Formula & Case & Theory & Remark & Result \\
\hline
gaseous Nb(O)Me3 & name: trimethyloxoniobium & ωB97M-V//ωB97X-D3(BJ) & not checked against measurements & vertical IP 10.22 eV; adiabatic ionisation energy 9.32 eV; vertical electron affinity 0.09 eV; AEA 0.73 eV; first VDE of the corresponding monoanion 1.22 eV \\
gaseous Cu(C2H4) & name: (ethylene)copper & PBE0-D3(BJ)//ωB97X-D3(BJ) & not checked against measurements & vertical IP 6.38 eV; adiabatic ionisation energy 5.94 eV; vertical electron affinity 0.40 eV; adiabatic electron affinity (anion is a weakly bound complex of fragments) 0.97 eV; anion VDE (anion is a weakly bound complex of fragments) 1.18 eV \\
gaseous CoCl2(tmeda) & name: dichloro(tetramethylethylenediamine)cobalt & ωB97M-V//ωB97X-D3(BJ) & not checked against measurements & vertical IP 8.23 eV; adiabatic ionisation energy 7.96 eV; vertical electron affinity 0.29 eV; AEA 0.60 eV; first VDE of the corresponding monoanion 0.84 eV \\
gaseous BMe2(OEt) & name: ethoxydimethylborane & B2GP-PLYP-D3(BJ)//ωB97X-D3(BJ) & not checked against measurements & vertical IP 10.25 eV; adiabatic ionisation energy 9.43 eV \\
gaseous Mo(OH) & name: hydroxomolybdenum & CCSD(T)//ωB97X-D3(BJ) & not checked against measurements & vertical IP 7.65 eV; adiabatic ionisation energy 7.58 eV; vertical electron affinity 0.76 eV; AEA 0.80 eV; first VDE of the corresponding monoanion 0.81 eV \\
gaseous VO(OH)2 & name: dihydroxooxovanadium & B2GP-PLYP-D3(BJ)//ωB97X-D3(BJ) & not checked against measurements & vertical IP 8.39 eV; adiabatic ionisation energy 8.28 eV; AEA 1.00 eV; first VDE of the corresponding monoanion 1.61 eV \\
gaseous Ru(OAc) & name: (acetato)ruthenium & CCSD(T)//ωB97X-D3(BJ) & not checked against measurements & vertical IP 7.83 eV; adiabatic ionisation energy 7.38 eV; AEA 1.11 eV \\
gaseous CoF & name: cobalt monofluoride & r2SCAN-D4//ωB97X-D3(BJ) & not checked against measurements; a ground state's spin is unsure & vertical IP 8.87 eV; adiabatic ionisation energy 8.80 eV; vertical electron affinity 1.51 eV; AEA 1.53 eV \\
gaseous SeMe & name: methylselenium & r2SCAN-D4//ωB97X-D3(BJ) & not checked against measurements & vertical IP 8.83 eV; adiabatic ionisation energy 8.81 eV; vertical electron affinity 1.63 eV; AEA 1.66 eV; first VDE of the corresponding monoanion 1.70 eV \\
gaseous Rh(C5Me5) & name: (pentamethylcyclopentadienyl)rhodium & PBE0-D3(BJ)//ωB97X-D3(BJ) & not checked against measurements & vertical IP 5.70 eV; adiabatic ionisation energy 5.51 eV; vertical electron affinity 0.56 eV; AEA 0.60 eV; first VDE of the corresponding monoanion 0.62 eV \\
gaseous MgO & name: magnesium monoxide & PBE0-D3(BJ)//ωB97X-D3(BJ) & not checked against measurements & vertical IP 7.78 eV; adiabatic ionisation energy 7.75 eV; AEA 1.66 eV; first VDE of the corresponding monoanion 1.68 eV \\
gaseous SnMe3(O2CH) & name: (formato)trimethyltin & ωB97M-V//ωB97X-D3(BJ) & not checked against measurements & vertical IP 10.05 eV; adiabatic ionisation energy 8.60 eV; EA (adiabatic, to the rearranged anion) 0.05 eV; vertical detachment energy of the rearranged anion 2.02 eV \\
gaseous IrCl3(OH) & name: trichloro(hydroxo)iridium & r2SCAN-D4//ωB97X-D3(BJ) & not checked against measurements & vertical IP 9.99 eV; adiabatic ionisation energy 9.35 eV; vertical electron affinity 3.63 eV; AEA 3.83 eV; first VDE of the corresponding monoanion 3.94 eV \\
gaseous SnCl3(O2CH) & name: trichloro(formato)tin & r2SCAN-D4//ωB97X-D3(BJ) & not checked against measurements & vertical IP 10.86 eV; adiabatic ionisation energy to the rearranged cation 10.22 eV; vertical electron affinity 1.04 eV; AEA 2.52 eV; first VDE of the corresponding monoanion 3.72 eV \\
gaseous AsO2Br & name: bromodioxoarsenic & r2SCAN-D4//ωB97X-D3(BJ) & not checked against measurements & vertical IP 11.28 eV; adiabatic ionisation energy 11.11 eV; vertical electron affinity 1.57 eV; AEA 3.12 eV; first VDE of the corresponding monoanion 3.95 eV \\
gaseous PdI & name: palladium monoiodide & r2SCAN-D4//ωB97X-D3(BJ) & not checked against measurements; includes a large, rough spin-orbit shift & vertical IP 8.62 eV; AEA 2.20 eV \\
gaseous Zr(MeCp)(OMe) & name: methoxo(methylcyclopentadienyl)zirconium & PBE0-D3(BJ)//ωB97X-D3(BJ) & not checked against measurements & vertical IP 5.65 eV; adiabatic ionisation energy 5.59 eV; vertical electron affinity 0.28 eV \\
gaseous SnHBr & name: bromohydridotin & B2GP-PLYP-D3(BJ)//ωB97X-D3(BJ) & not checked against measurements & vertical IP 9.10 eV; adiabatic ionisation energy 8.92 eV; vertical electron affinity 1.28 eV; AEA 1.44 eV; first VDE of the corresponding monoanion 1.51 eV \\
gaseous RuF(CO)4 & name: tetracarbonylfluororuthenium & B2GP-PLYP-D3(BJ)//ωB97X-D3(BJ) & not checked against measurements & vertical IP 8.08 eV; adiabatic ionisation energy 7.67 eV; vertical electron affinity 2.28 eV; AEA 2.92 eV; first VDE of the corresponding monoanion 3.94 eV \\
gaseous SbO & name: antimony monoxide & B2GP-PLYP-D3(BJ)//ωB97X-D3(BJ) & not checked against measurements & vertical IP 7.91 eV; adiabatic ionisation energy 7.97 eV; vertical electron affinity 1.28 eV; AEA 1.42 eV; first VDE of the corresponding monoanion 1.39 eV \\
gaseous HfMe4 & name: tetramethylhafnium & B2GP-PLYP-D3(BJ)//ωB97X-D3(BJ) & not checked against measurements & vertical IP 9.37 eV; adiabatic ionisation energy 8.68 eV \\
gaseous GaO & name: gallium monoxide & PBE0-D3(BJ)//ωB97X-D3(BJ) & not checked against measurements & vertical IP 10.01 eV; adiabatic ionisation energy 9.78 eV; vertical electron affinity 2.40 eV; first VDE of the corresponding monoanion 2.40 eV \\
gaseous HfCp(NMe2)2 & name: (cyclopentadienyl)bis(dimethylamido)hafnium & ωB97M-V//ωB97X-D3(BJ) & not checked against measurements & vertical IP 5.42 eV; adiabatic ionisation energy 5.22 eV \\
gaseous BCl(NMe2)2 & name: chlorobis(dimethylamino)borane & ωB97M-V//ωB97X-D3(BJ) & - & vertical IP 8.20 eV \\
gaseous GeH2(CO) & name: carbonyldihydridogermanium & PBE0-D3(BJ)//ωB97X-D3(BJ) & not checked against measurements & vertical IP 9.07 eV; adiabatic ionisation energy 8.53 eV; AEA 0.70 eV; first VDE of the corresponding monoanion 1.41 eV \\
gaseous AlMe2F & name: fluorodimethylaluminium & CCSD(T)//ωB97X-D3(BJ) & - & vertical IP 10.42 eV; adiabatic ionisation energy 9.68 eV \\
gaseous BOCl2 & name: dichlorooxoboron & B2GP-PLYP-D3(BJ)//ωB97X-D3(BJ) & not checked against measurements; not a one-electron transition, so may not be a spectrum's first strong band & vertical IP 12.19 eV \\
gaseous InMe2F & name: fluorodimethylindium & CCSD(T)//ωB97X-D3(BJ) & not checked against measurements & vertical IP 10.04 eV; adiabatic ionisation energy 9.15 eV; AEA 0.66 eV; first VDE of the corresponding monoanion 1.52 eV \\
gaseous AlMe(NMe2) & name: (dimethylamido)(methyl)aluminium & CCSD(T)//ωB97X-D3(BJ) & not checked against measurements & vertical IP 7.14 eV; adiabatic ionisation energy 6.27 eV; vertical electron affinity 0.73 eV; AEA 1.07 eV; first VDE of the corresponding monoanion 1.30 eV \\
gaseous GaCl2(PH3) & name: dichloro(phosphine)gallium & CCSD(T)//ωB97X-D3(BJ) & not checked against measurements & vertical IP 7.97 eV; adiabatic ionisation energy 6.67 eV; vertical electron affinity 1.72 eV; adiabatic electron affinity (anion is a weakly bound complex of fragments) 2.77 eV; anion VDE (anion is a weakly bound complex of fragments) 3.73 eV \\
gaseous OsOF & name: fluorooxoosmium & PBE0-D3(BJ)//ωB97X-D3(BJ) & not checked against measurements & vertical IP 9.50 eV; vertical electron affinity 2.64 eV; AEA 2.67 eV; first VDE of the corresponding monoanion 2.73 eV \\
gaseous GeH3(SMe) & name: (methanethiolato)germane & B2GP-PLYP-D3(BJ)//ωB97X-D3(BJ) & not checked against measurements & vertical IP 8.94 eV; adiabatic ionisation energy 8.66 eV \\